## cleavage of the Si–N bond of the silicon nitride cluster model SiF₃-N(SiH₃)₂ by HF in aqueous solution, plus 6 explicit H2O, etchant conc. 1 M, proceeding associatively on a path other than the lowest found
PBE0-D3(BJ)/SMD//B3LYP-D4 results
remark: this method missed its lab check; rough, as a constrained structure stands in for a saddle; ωB97M-V's Si-N barriers are far below those from measured etch rates
ΔG‡ at 25 °C (maximum rise in G from the reactants or any prior minimum): 37.7 kJ mol⁻¹

## cleavage of the Si–N bond of the silicon nitride cluster model Si(NHSiH₃)₃-NH₂ by NH₃ in aqueous solution, 3 extra explicit H2O, [etchant] = 1 M, associative pathway
ωB97M-V/SMD//B3LYP-D4 results
remark: this method missed its lab check; ωB97M-V's Si-N barriers are far below those from measured etch rates
ΔG‡ at 25 °C (maximum rise in G from the reactants or any prior minimum): 73.1 kJ mol⁻¹
log10 k (Eyring, per bond, k in s⁻¹, 25 °C, 1 M etchant): 0.0
dilute-limit log k at 25 °C (k = second-order Eyring rate constant per bond in M⁻¹ s⁻¹): 0.0

## aqueous Si(OH)₃-Ge(SiH₃)₃ + HF reaction (Si–Ge cleavage, SiGe cluster model), 3 extra explicit H2O, [etchant] = 1 M, associative pathway
PBE0-D3(BJ)/SMD//B3LYP-D4 results
remark: this method missed its lab check; ωB97M-V's barriers for Ge and SiGe are far above those from measured etch rates
ΔG‡ at 25 °C (maximum rise in G from the reactants or any prior minimum): 56.8 kJ mol⁻¹
log10 k (Eyring, per bond, k in s⁻¹, 25 °C, 1 M etchant): 2.8

## the aqueous cleavage of the Si-N bond of Si(OH)3-NH2 (a cluster model of silicon nitride) by F⁻ with NH4⁺, 3 further explicit waters, etchant at 1 mol/L, its parts already together, a second alternative to the lowest path found, associative path
ωB97M-V/SMD//B3LYP-D4 results
remark: this method missed its lab check; ωB97M-V's Si-N barriers are far below those from measured etch rates
ΔG‡ at 25 °C (maximum rise in G from the reactants or any prior minimum): 41.6 kJ mol⁻¹

## Ge–Sn oxidation by HO₂⁻(aq) in GeSn modeled as the GeF₃-SnH₃ cluster, microsolvated by 3 additional H2O, c(etchant) = 1 mol/L, oxidation in multiple steps
r2SCAN-D4/SMD//B3LYP-D4 results
remark: this method missed its lab check; another path, with a much lower barrier, may be taken instead; a lower path may exist
activation free energy at 25 °C (largest rise from the reactants or any earlier minimum, on or off the pathway): 57.9 kJ mol⁻¹
log10 k (Eyring, per bond, k in s⁻¹, 25 °C, 1 M etchant): 2.7

## neutral Si–N hydrolysis of SiF₃-NHSi(NH₂)₃ (Si3N4 cluster model) in water, microsolvated by 3 additional waters, in pure water, associative channel
LC-ωPBE-D3(BJ)/SMD//B3LYP-D4 results
remark: this method missed its lab check; ωB97M-V's Si-N barriers are far below those from measured etch rates
ΔG‡ at 25 °C (maximum rise in G from the reactants or any prior minimum): 52.6 kJ mol⁻¹
log10 of the reaction rate per bond in 1/s from the Eyring equation for pure water at 25 °C: 3.6

## aqueous-phase F⁻ attack that cleaves the Si–N bond of the SiN_x model cluster SiF₃-N(SiH₃)₂, plus 4 explicit H2O, etchant conc. 1 M, proceeding associatively on a path other than the lowest found
PBE0-D3(BJ)/SMD//B3LYP-D4 results
remark: this method missed its lab check; rough, as a constrained structure stands in for a saddle; ωB97M-V's Si-N barriers are far below those from measured etch rates
ΔG‡ at 25 °C (maximum rise in G from the reactants or any prior minimum): 51.2 kJ mol⁻¹

## Si-O bond breaking by H2O in the water-solvated Si(OSiH₃)(OH)₂-OSiH₃ cluster model of SiO₂, in water alone, 1 additional explicit solvent water, associative mechanism
LC-ωPBE-D3(BJ)/SMD//B3LYP-D4 results
remark: this method missed its lab check
ΔG‡ at 25 °C (maximum rise in G from the reactants or any prior minimum): 111.4 kJ mol⁻¹
log10 of the reaction rate per bond in 1/s from the Eyring equation for pure water at 25 °C: -6.7

## acid hydrolysis of the Ge–O bond in the GeO cluster model Ge(OH)-OGeOH by aqueous H₃O⁺, 3 extra explicit H2O, [etchant] = 1 M, second alternative to the lowest path found, associative
r2SCAN-D4/SMD//B3LYP-D4 results
remark: this method missed its lab check
ΔG‡ at 25 °C (maximum rise in G from the reactants or any prior minimum): 36.8 kJ mol⁻¹

## oxidation of the Si-Si bond in the silicon cluster model SiH(SiH₃)₂-SiH₃ by H₂O₂ in aqueous solution, extra explicit H2O: 4, etchant: 1 M, path: alternative to the lowest found, mechanism: one-step oxidation
ωB97M-V/C-PCM//B3LYP-D4 results
remark: this method missed its lab check
ΔG‡ at 25 °C (maximum rise in G from the reactants or any prior minimum): 142.2 kJ mol⁻¹

## the aqueous cleavage of the Sn-O bond of Sn(CH3)2(OH)-OSn(OH)2CH3 (a cluster model of a tin-oxo resist) by HCl, 3 further explicit waters, etchant at 1 mol/L, its parts already together, a path on which the metal first binds the new group
PBE0-D3(BJ)/SMD//B3LYP-D4 results
remark: this method missed its lab check; the vibrations don't confirm a saddle; a lower path may exist; the metal has fewer neighbors than in many solids, so may react far more easily than its film; the metal may hold too few waters; ωB97M-V's barriers on metals are below measured ones; forms with a further bridge, which can be much lower, were left out
ΔG‡ at 25 °C (maximum rise in G from the reactants or any prior minimum): 19.9 kJ mol⁻¹
common logarithm of the transition-state theory (TST) rate per bond per second with 1 molar pre-associated etchant at 25 °C: 9.3

## aqueous cleavage of the Si-O bond of Si(CH=CH2)(CH3)2-OSiH3 (a cluster model of a silylated oxide or low-k film) by acid hydrolysis with H3O⁺, 3 more waters included explicitly, 1 mol dm⁻³ etchant, proceeds directly with no adduct
ωB97M-V/SMD//B3LYP-D4 results
remark: this method missed its lab check; probably too high, as the hydronium must stay beside the bond
ΔG‡ at 25 °C (maximum rise in G from the reactants or any prior minimum): 91.3 kJ mol⁻¹
log10 k (Eyring, per bond, k in s⁻¹, 25 °C, 1 M etchant): -3.2
dilute-limit log k at 25 °C (k = second-order Eyring rate constant per bond in M⁻¹ s⁻¹): -3.2

## aqueous cleavage of the Si-O bond of Si(CH=CH2)(CH3)2-OSiH3 (a cluster model of a silylated oxide or low-k film) by water (helped by H3PO4), 3 extra explicit H2O, [etchant] = 1 M, associative pathway
ωB97M-V/C-PCM//B3LYP-D4 results
remark: this method missed its lab check
ΔG‡ at 25 °C (maximum rise in G from the reactants or any prior minimum): 117.4 kJ mol⁻¹
log10 k (Eyring, per bond, k in s⁻¹, 25 °C, 1 M etchant): -7.8

## HO₂⁻ oxidation of the Si-Si bond in Si(OH)₃-Si(SiH₃)₂GeH₃, a cluster model of SiGe, in water, microsolvated by 3 additional H2O, c(etchant) = 1 mol/L, oxidation in multiple steps
PBE0-D3(BJ)/SMD//B3LYP-D4 results
remark: this method missed its lab check
ΔG‡ at 25 °C (maximum rise in G from the reactants or any prior minimum): 45.5 kJ mol⁻¹
log10 k (Eyring, per bond, k in s⁻¹, 25 °C, 1 M etchant): 4.8

## acid hydrolysis of the Ge–O bond in the GeO₂ cluster model Ge(OH)₃-OGe(OH)₃ by aqueous H₃O⁺, plus 6 explicit H2O, etchant conc. 1 M, proceeding associatively on a path other than the lowest found
r2SCAN-D4/SMD//B3LYP-D4 results
remark: this method missed its lab check; probably too high, as the hydronium must stay beside the bond
ΔG‡ at 25 °C (maximum rise in G from the reactants or any prior minimum): 47.3 kJ mol⁻¹

## aqueous oxidation of the Si-H bond of Si(OH)-H on an edge of a ten-atom cage cut from silicon and capped with H, as on a (100) face (a cluster model of silicon) by H2O2 with F⁻, stepwise oxidation by 1 molar preassociated etchant with 3 added explicit waters
ωB97M-V/C-PCM//B3LYP-D4 results
remark: this method missed its lab check
ΔG‡ at 25 °C (maximum rise in G from the reactants or any prior minimum): 86.6 kJ mol⁻¹
common logarithm of the transition-state theory (TST) rate per bond per second with 1 molar pre-associated etchant at 25 °C: -2.4

## aqueous-phase Si–O bond cleavage by H2O, aided by NH₃, in the SiO_xN_y model cluster Si(NH₂)₃-OSiH₃, 3 extra explicit H2O, [etchant] = 1 M, associative pathway
PBE0-D3(BJ)/SMD//B3LYP-D4 results
remark: this method missed its lab check; probably overstates the barrier, as another protonated group would leave first
activation free energy at 25 °C (largest rise from the reactants or any earlier minimum, on or off the pathway): 73.0 kJ mol⁻¹
log10 k (Eyring, per bond, k in s⁻¹, 25 °C, 1 M etchant): 0.0

## the aqueous oxidation of the Ge-Ge bond of GeH2(GeH3)-GeH3 (a cluster model of germanium) by HO2⁻, 1 further explicit water, etchant at 1 mol/L, one-step oxidation
ωB97M-V/C-PCM//B3LYP-D4 results
remark: this method missed its lab check; with so few waters the barrier may be far off; ωB97M-V's barriers for Ge and SiGe are far above those from measured etch rates
ΔG‡ at 25 °C (maximum rise in G from the reactants or any prior minimum): 93.8 kJ mol⁻¹
log10 k (Eyring, per bond, k in s⁻¹, 25 °C, 1 M etchant): -3.6

## Si–Si scission by aqueous NH₄⁺/HF₂⁻ in SiH₂(OH)-SiH₃ (Si cluster model), 1 M pre-complexed etchant, +3 explicit H2O, associative route
DLPNO-CCSD(T)/CBS//B3LYP-D4 plus ωB97M-V/SMD solvation results
remark: this method missed its lab check; rough, as its top isn't a saddle
ΔG‡ at 25 °C (maximum rise in G from the reactants or any prior minimum): 80.1 kJ mol⁻¹
common logarithm of the transition-state theory (TST) rate per bond per second with 1 molar pre-associated etchant at 25 °C: -1.2

## aqueous cleavage of the P-O bond of PO(OH)2-OPO(OH)2 (a cluster model of phosphosilicate glass) by F⁻, 3 extra explicit H2O, [etchant] = 1 M, associative pathway
LC-ωPBE-D3(BJ)/SMD//B3LYP-D4 results
remark: this method missed its lab check
ΔG‡ at 25 °C (maximum rise in G from the reactants or any prior minimum): 93.1 kJ mol⁻¹
log10 k (Eyring, per bond, k in s⁻¹, 25 °C, 1 M etchant): -3.5

## HF-induced Ge–F bond rupture in Ge(OH)₃-F in aqueous media, 3 extra explicit H2O, [etchant] = 1 M, associative pathway
LC-ωPBE-D3(BJ)/SMD//B3LYP-D4 results
remark: this method missed its lab check
ΔG‡ at 25 °C (maximum rise in G from the reactants or any prior minimum): 29.5 kJ mol⁻¹
log10 k (Eyring, per bond, k in s⁻¹, 25 °C, 1 M etchant): 7.6

## the aqueous cleavage of the Si-O bond of Si(OSiH3)3-OSiH3 (a cluster model of SiO2) by H2PO4⁻, 3 further explicit waters, etchant at 1 mol/L, associative path
r2SCAN-D4/SMD//B3LYP-D4 results
remark: this method missed its lab check
ΔG‡ at 25 °C (maximum rise in G from the reactants or any prior minimum): 58.3 kJ mol⁻¹
log10 k (Eyring, per bond, k in s⁻¹, 25 °C, 1 M etchant): 2.6

## aqueous Hf(OH)F₂-OHf(OH)₃ + H₃PO₄ reaction (Hf–O cleavage, HfO₂ cluster model), 3 further explicit waters, etchant at 1 mol/L, a second alternative to the lowest path found, a path on which the metal first binds the new group
r2SCAN-D4/SMD//B3LYP-D4 results
remark: this method missed its lab check; rough, as a constrained structure stands in for a saddle; the metal has fewer neighbors than in many solids, so may react far more easily than its film; the metal may hold too few waters; ωB97M-V's barriers on metals are below measured ones; forms with a further bridge, which can be much lower, were left out
ΔG‡ at 25 °C (maximum rise in G from the reactants or any prior minimum): 47.5 kJ mol⁻¹

## Si(OSiH₃)₃-H + H₂SO₅ reaction in water oxidizing the Si-H bond (cluster model of silicon's native oxide), stepwise oxidation by 1 molar preassociated etchant with 3 added explicit waters
LC-ωPBE-D3(BJ)/SMD//B3LYP-D4 results
remark: this method missed its lab check
ΔG‡ at 25 °C (maximum rise in G from the reactants or any prior minimum): 135.7 kJ mol⁻¹
common logarithm of the transition-state theory (TST) rate per bond per second with 1 molar pre-associated etchant at 25 °C: -11.0

## the aqueous cleavage of the Hf-N bond of HfF3-NHHf(OH)3 (a cluster model of the oxidised surface of a nitride of Hf) by H2O2 (keeping its O-O bond), 3 further explicit waters, etchant at 1 mol/L, a path on which the metal first binds the new group
LC-ωPBE-D3(BJ)/SMD//B3LYP-D4 results
remark: this method missed its lab check; the metal has fewer neighbors than in many solids, so may react far more easily than its film; the metal may hold too few waters; ωB97M-V's barriers on metals are below measured ones; forms with a further bridge, which can be much lower, were left out
ΔG‡ at 25 °C (maximum rise in G from the reactants or any prior minimum): 73.7 kJ mol⁻¹
log10 k (Eyring, per bond, k in s⁻¹, 25 °C, 1 M etchant): -0.1

## aqueous Zr(OH)₃-OZr(OH)₃ + H₃PO₄ reaction (Zr–O cleavage, ZrO₂ cluster model), 4 additional explicit waters, etchant concentration 1 mol L⁻¹, via initial coordination of the entering ligand to the metal, not the lowest route located
PBE0-D3(BJ)/SMD//B3LYP-D4 results
remark: this method missed its lab check; the metal has fewer neighbors than in many solids, so may react far more easily than its film; the metal may hold too few waters; ωB97M-V's barriers on metals are below measured ones; forms with a further bridge, which can be much lower, were left out
ΔG‡ at 25 °C (maximum rise in G from the reactants or any prior minimum): 58.1 kJ mol⁻¹

## acid hydrolysis of the Ti–O bond in the TiO₂ cluster model Ti(OH)₃-OTi(OH)₃ by aqueous H₃O⁺, 6 additional explicit water molecules, 1 M etchant, hydrolysis
ωB97M-V/SMD//B3LYP-D4 results
remark: this method missed its lab check; the metal has fewer neighbors than in many solids, so may react far more easily than its film; the metal may hold too few waters; ωB97M-V's barriers on metals are below measured ones; forms with a further bridge, which can be much lower, were left out
ΔG‡ at 25 °C (maximum rise in G from the reactants or any prior minimum): 52.3 kJ mol⁻¹
log10 k (Eyring, per bond, k in s⁻¹, 25 °C, 1 M etchant): 3.6

## aqueous cleavage of the Ge-Si bond of Ge(OH)-Si at a corner of a ten-atom cage cut from silicon and capped with H, as on a (111) face, with Si elsewhere (a cluster model of SiGe) by HF, 1 M etchant, 3 more waters treated explicitly, direct channel with no intermediate adduct, distinct from the lowest-lying path found
r2SCAN-D4/SMD//B3LYP-D4 results
remark: this method missed its lab check; rough, as a constrained structure stands in for a saddle; ωB97M-V's barriers for Ge and SiGe are far above those from measured etch rates
ΔG‡ at 25 °C (maximum rise in G from the reactants or any prior minimum): 148.5 kJ mol⁻¹

## aqueous cleavage of the Si-O bond of Si(OH)3-OSO2OH (a cluster model of SiO2 in sulfuric acid) by H2PO4⁻, 3 extra explicit H2O, [etchant] = 1 M, associative pathway
ωB97M-V/C-PCM//B3LYP-D4 results
remark: this method missed its lab check
ΔG‡ at 25 °C (maximum rise in G from the reactants or any prior minimum): 33.0 kJ mol⁻¹
log10 k (Eyring, per bond, k in s⁻¹, 25 °C, 1 M etchant): 7.0

## Si–Si scission by aqueous N(CH₃)₄⁺/OH⁻ in SiH₂F-SiH₃ (Si cluster model), 1 M pre-complexed etchant, +3 explicit H2O, associative route
r2SCAN-D4/SMD//B3LYP-D4 results
remark: this method missed its lab check; rough, as its top isn't a saddle
ΔG‡ at 25 °C (maximum rise in G from the reactants or any prior minimum): 28.4 kJ mol⁻¹
common logarithm of the transition-state theory (TST) rate per bond per second with 1 molar pre-associated etchant at 25 °C: 7.8

## water-mediated scission of the Si–O bond in the silicon model cluster Si(SiH₃)₃–OH in the aqueous phase, microsolvated by 3 additional waters, in pure water, associative channel
DLPNO-CCSD(T)/CBS//B3LYP-D4 plus ωB97M-V/SMD solvation results
remark: this method missed its lab check
ΔG‡ at 25 °C (maximum rise in G from the reactants or any prior minimum): 115.7 kJ mol⁻¹
log10 of the reaction rate per bond in 1/s from the Eyring equation for pure water at 25 °C: -7.5

## the aqueous oxidation of the Si-Si bond of SiH2(SiH3)-SiH3 (a cluster model of silicon) by H2O2, 6 further explicit waters, etchant at 1 mol/L, multistep oxidation
ωB97M-V/C-PCM//B3LYP-D4 results
remark: this method missed its lab check
ΔG‡ at 25 °C (maximum rise in G from the reactants or any prior minimum): 133.5 kJ mol⁻¹
log10 k (Eyring, per bond, k in s⁻¹, 25 °C, 1 M etchant): -10.6